La8SbP3Te4 (R-3m), neutral phosphorus vacancy defect, 32-atom cell, from the pure elements | r2SCAN meta-GGA | defect formation enthalpy ΔHf 4.6 eV
Pd3In2S2 (R-3m), neutral In vacancy (6-fold site), 28-atom cell, from the pure elements | GGA-PBEsol | defect formation enthalpy ΔHf 1.6 eV